adsorbed NH2 on Me-amd-precovered (1.9 nm⁻²) Ru(0001), 1.59 nm² cell, Me-amd: N,N'-dimethylacetamidinate by optB88-vdW//rev-vdW-DF2 (remark: the same calculation in rev-vdW-DF2 missed its lab check on clean surfaces; the clean surface's cell may differ in width) => change in adsorption energy from the clean surface (positive if weaker) 0.15 eV